Simulation summary

According to r2SCAN+rVV10, Hf2CBi2 (No. 166) has a hafnium electric field gradient (V_zz) of 5.01 ×10²¹ V/m², an asymmetry parameter of the electric field gradient at Hf of 0.00, a size of the Hf NMR quadrupolar coupling C_Q of 409 MHz, a Hf NQR frequency ν_NQR (highest line) of 87.6 MHz, a carbon electric field gradient (V_zz) of -0.04 ×10²¹ V/m² and an asymmetry parameter of the electric field gradient at C of 0.05.
According to r²SCAN, Li3CmS3 (No. 148) has a lithium electric field gradient (V_zz) of -0.04 ×10²¹ V/m², an asymmetry parameter of the electric field gradient at Li of 0.37, a size of the Li NMR quadrupolar coupling C_Q of 0.039 MHz, a Li NQR frequency ν_NQR (highest line) of 0.020 MHz, a sulfur electric field gradient (V_zz) of 1.51 ×10²¹ V/m² and an asymmetry parameter of the electric field gradient at S of 0.27.
At the r²SCAN level, SnRuSbO6 (P42nm) shows a tin electric field gradient (V_zz) of 5.89 ×10²¹ V/m², an asymmetry parameter of the electric field gradient at Sn of 0.45, a ruthenium electric field gradient (V_zz) of -16.5 ×10²¹ V/m², an asymmetry parameter of the electric field gradient at Ru of 0.41, a size of the Ru NMR quadrupolar coupling C_Q of 183 MHz and a Ru NQR frequency ν_NQR (highest line) of 53.2 MHz.
At the r²SCAN level, Na3Cd4F12 (No. 204) shows a sodium electric field gradient (V_zz) of 2.20 ×10²¹ V/m², an asymmetry parameter of the electric field gradient at Na of 0.26, a size of the Na NMR quadrupolar coupling C_Q of 5.53 MHz, a Na NQR frequency ν_NQR (highest line) of 2.79 MHz, a cadmium electric field gradient (V_zz) of 3.32 ×10²¹ V/m² and an asymmetry parameter of the electric field gradient at Cd of 0.00.
At the r²SCAN level, Ni2CuAl (No. 123) shows a nickel electric field gradient (V_zz) of -4.16 ×10²¹ V/m², an asymmetry parameter of the electric field gradient at Ni of 0.23, a size of the Ni NMR quadrupolar coupling C_Q of 16.3 MHz, a Ni NQR frequency ν_NQR (highest line) of 8.22 MHz, a copper electric field gradient (V_zz) of -2.97 ×10²¹ V/m² and an asymmetry parameter of the electric field gradient at Cu of 0.00.
According to r²SCAN, AIS (AgInS2) (No. 166) has a silver electric field gradient (V_zz) of -0.168 ×10²¹ V/m², an asymmetry parameter of the electric field gradient at Ag of 0.00, an indium electric field gradient (V_zz) of 0.55 ×10²¹ V/m², an asymmetry parameter of the electric field gradient at In of 0.00, a size of the In NMR quadrupolar coupling C_Q of 10.3 MHz and an In NQR frequency ν_NQR (highest line) of 1.71 MHz.
At the r²SCAN level, Zr4CN3 (R-3m) shows a carbon electric field gradient (V_zz) of 0.26 ×10²¹ V/m² and an asymmetry parameter of the electric field gradient at C of 0.00.
At the r²SCAN level, SrRhPF (No. 129) shows a phosphorus electric field gradient (V_zz) of -2.55 ×10²¹ V/m², an asymmetry parameter of the electric field gradient at P of 0.00, a fluorine electric field gradient (V_zz) of 1.33 ×10²¹ V/m² and an asymmetry parameter of the electric field gradient at F of 0.00.
At the r²SCAN level, SrAg4Ga2 (No. 136) shows a strontium electric field gradient (V_zz) of -0.63 ×10²¹ V/m², an asymmetry parameter of the electric field gradient at Sr of 0.54, a size of the Sr NMR quadrupolar coupling C_Q of 4.63 MHz, a Sr NQR frequency ν_NQR (highest line) of 0.753 MHz, a silver electric field gradient (V_zz) of -2.54 ×10²¹ V/m² and an asymmetry parameter of the electric field gradient at Ag of 0.06.
At the r²SCAN level, ScPd5B (No. 123) shows a scandium electric field gradient (V_zz) of -1.07 ×10²¹ V/m², an asymmetry parameter of the electric field gradient at Sc of 0.00, a size of the Sc NMR quadrupolar coupling C_Q of 5.69 MHz, a Sc NQR frequency ν_NQR (highest line) of 1.22 MHz, a boron electric field gradient (V_zz) of 0.05 ×10²¹ V/m² and an asymmetry parameter of the electric field gradient at B of 0.00.
At the r2SCAN+rVV10 level, YCoB (No. 129) shows a boron electric field gradient (V_zz) of 0.72 ×10²¹ V/m², an asymmetry parameter of the electric field gradient at B of 0.00, a size of the B NMR quadrupolar coupling C_Q of 0.705 MHz and a B NQR frequency ν_NQR (highest line) of 0.353 MHz.
At the r2SCAN+rVV10 level, SrMgSn2Cl8 (P2/m) shows a strontium electric field gradient (V_zz) of 4.27 ×10²¹ V/m², an asymmetry parameter of the electric field gradient at Sr of 0.72, a size of the Sr NMR quadrupolar coupling C_Q of 31.5 MHz, a Sr NQR frequency ν_NQR (highest line) of 5.02 MHz, a magnesium electric field gradient (V_zz) of -0.165 ×10²¹ V/m² and an asymmetry parameter of the electric field gradient at Mg of 0.98.
According to r²SCAN, CaIr4Zn8 (I4/mmm) has a calcium electric field gradient (V_zz) of 2.44 ×10²¹ V/m², an asymmetry parameter of the electric field gradient at Ca of 0.00, a size of the Ca NMR quadrupolar coupling C_Q of 2.40 MHz and a Ca NQR frequency ν_NQR (highest line) of 0.515 MHz.
According to r²SCAN, TaPd4In (No. 12) has a tantalum electric field gradient (V_zz) of -4.99 ×10²¹ V/m², an asymmetry parameter of the electric field gradient at Ta of 0.77, a size of the Ta NMR quadrupolar coupling C_Q of 382 MHz, a Ta NQR frequency ν_NQR (highest line) of 76.7 MHz, an indium electric field gradient (V_zz) of 5.86 ×10²¹ V/m² and an asymmetry parameter of the electric field gradient at In of 0.27.
According to r2SCAN+rVV10, Bi2TeSeI2 (No. 6) has a tellurium electric field gradient (V_zz) of -8.89 ×10²¹ V/m², an asymmetry parameter of the electric field gradient at Te of 0.45, a selenium electric field gradient (V_zz) of -5.42 ×10²¹ V/m² and an asymmetry parameter of the electric field gradient at Se of 0.73.
At the r²SCAN level, YCuAl2 (No. 166) shows an aluminum electric field gradient (V_zz) of 0.94 ×10²¹ V/m², an asymmetry parameter of the electric field gradient at Al of 0.78, a size of the Al NMR quadrupolar coupling C_Q of 3.35 MHz and an Al NQR frequency ν_NQR (highest line) of 0.918 MHz.